## ordered La$_{4}$Si$_{0.5}$Ge$_{2.5}$ [I-4, no. 82], Pb$_{\mathrm{Ge}}$ (site 2 of 2), 1 in 10
r²SCAN results
cell parameter a: 9.439 Å
cell parameter along the c axis: 9.429 Å
⟨d$_{NN}$⟩ (dopant site, 8-fold coordination): 3.349 Å
ΔV$_{atom}$/V$_{atom}$: 1.467 %

## Ba2CuAu3P8 [C2]
PBEsol results
BaAu$_{2}$P$_{4}$–BaCu$_{2}$P$_{4}$ mixing energy (Fddd endmembers as reference): 1.487 meV/atom

## ordered Cd$_{0.25}$Hg$_{0.25}$Zn$_{0.5}$Te [Pmm2, no. 25], Mg$_{\mathrm{Zn}}$, 1 in 8
r²SCAN+SOC results
remark: doubtful: it includes the strain energy of another functional's geometry
substitution energy: -0.99 eV

## CGaMo$_{2}$ MAX phase [P6$_{3}$/mmc, no. 194]
r²SCAN results
formation energy per atom: -0.15 eV atom⁻¹

## Fe3C [P6322], neutral Fe vacancy, 24-atom cell
HSE06 results
mean density of states in a window of roughly ±0.4 eV centred on E$_{F}$: 0.295 states/eV per atom
spin polarisation of the electronic states near the Fermi level: -42.51 %
net spin magnetic moment per cell: 44.83 μ_B
maximum local spin moment: 2.897 μ_B

## F$_{6}$MgRa$_{2}$ [I4/mmm, no. 139], (100) face, 8.2 Å film
r²SCAN results
electron affinity χ: 1.11 eV

## CoGaSc$_{2}$, film with its surfaces parallel to the (110) planes, about 9 Å thick, with Al for the outermost Ga
PBEsol results
mean density of states in a window of roughly ±0.2 eV centred on E$_{F}$: 0.937 states/eV per atom

## MoPt$_{2}$Se$_{8}$V [P2, no. 3], 2D sheet, 1 layer
r²SCAN+rVV10 results
remark: doubtful
formation energy per atom: -0.44 eV atom⁻¹